First-principles data

[r2SCAN] RhPd5In2 (Pbam): real permittivity ε′ at 633 nm = -12, Im(ε) at 633 nm = 26
[r2SCAN] Rh8SbTe2 (Immm): real permittivity ε′ at 633 nm = -7.3, Im(ε) at 633 nm = 32
[r2SCAN] Zn2AgLa8 (C2/m): real permittivity ε′ at 633 nm = -13, Im(ε) at 633 nm = 24
[r2SCAN] Zn3Pt4Ca2 (Cmce): real permittivity ε′ at 633 nm = -5.6, Im(ε) at 633 nm = 19
[r2SCAN] CeNa3F8 (Pm-3m): real permittivity ε′ at 633 nm = 1.8, Im(ε) at 633 nm = 0.09
[r2SCAN] CmIn (P4/mmm): real permittivity ε′ at 633 nm = -0.82, Im(ε) at 633 nm = 21
[r2SCAN] NpYAs2 (P4/mmm): real permittivity ε′ at 633 nm = 7.5, Im(ε) at 633 nm = 8.1
[r2SCAN] Ni2NbB2 (I4/mmm): real permittivity ε′ at 633 nm = -0.99, Im(ε) at 633 nm = 22
[r2SCAN] Pd14NbSb (P4/mmm): real permittivity ε′ at 633 nm = -12, Im(ε) at 633 nm = 30
[r2SCAN] CaWB4 (Pbam): real permittivity ε′ at 633 nm = 13, Im(ε) at 633 nm = 16
[r2SCAN] Ga2Pd3Sr (P6/mmm): real permittivity ε′ at 633 nm = -10, Im(ε) at 633 nm = 16
[r2SCAN] Pd7Ca3Ge4 (C2/m): real permittivity ε′ at 633 nm = -4.7, Im(ε) at 633 nm = 16
[r2SCAN] Hf5Cu3 (P4/mmm): real permittivity ε′ at 633 nm = 2.6, Im(ε) at 633 nm = 15
[r2SCAN] IrRhHfSc (F-43m): real permittivity ε′ at 633 nm = -2.6, Im(ε) at 633 nm = 9.0
[r2SCAN] Mn2ScB2 (I4/mmm): real permittivity ε′ at 633 nm = 14, Im(ε) at 633 nm = 28
[r2SCAN] Y2AuGa8 (P4/mmm): real permittivity ε′ at 633 nm = -7.9, Im(ε) at 633 nm = 31
[r2SCAN] Zn7MgCa2 (P-4m2): real permittivity ε′ at 633 nm = -17, Im(ε) at 633 nm = 8.7
[r2SCAN] ZnPt6Ru (P4/mmm): real permittivity ε′ at 633 nm = -13, Im(ε) at 633 nm = 37
[r2SCAN] MgAu3Zn2 (Cmmm): real permittivity ε′ at 633 nm = -16, Im(ε) at 633 nm = 21
[r2SCAN] Rh3MgCa2 (P63/mmc): real permittivity ε′ at 633 nm = 0.46, Im(ε) at 633 nm = 19
[r2SCAN] Zn6Au4Sr (P-6m2): real permittivity ε′ at 633 nm = -21, Im(ε) at 633 nm = 15
[r2SCAN] Sr2PdCu4Ge3 (P-4m2): real permittivity ε′ at 633 nm = -5.7, Im(ε) at 633 nm = 12
[r2SCAN] AlRu2LaC (Cmcm): real permittivity ε′ at 633 nm = -0.88, Im(ε) at 633 nm = 21
[r2SCAN] Zn5PdCa2 (Cmcm): real permittivity ε′ at 633 nm = -15, Im(ε) at 633 nm = 15
[r²SCAN+rVV10] KGe2Cl6 (C2/m): real permittivity ε′ at 633 nm = 1.1, Im(ε) at 633 nm = 0.12
[r2SCAN] Pd8MgSr3 (R3m): real permittivity ε′ at 633 nm = -6.1, Im(ε) at 633 nm = 17
[r2SCAN] Sn3Zr5S (P63/mcm): real permittivity ε′ at 633 nm = 4.4, Im(ε) at 633 nm = 19
[r2SCAN] PtRuTi2 (Cmcm): real permittivity ε′ at 633 nm = 5.1, Im(ε) at 633 nm = 24
[r2SCAN] TiHoSi (P4/nmm): real permittivity ε′ at 633 nm = 10, Im(ε) at 633 nm = 19
[r2SCAN] Mn3Co3Ga2 (Pmmm): real permittivity ε′ at 633 nm = -1.6, Im(ε) at 633 nm = 19
[r2SCAN] Ga2Ni9Co (P4/mmm): real permittivity ε′ at 633 nm = -13, Im(ε) at 633 nm = 24
[r2SCAN] Al2CrW (P4mm): real permittivity ε′ at 633 nm = 23, Im(ε) at 633 nm = 15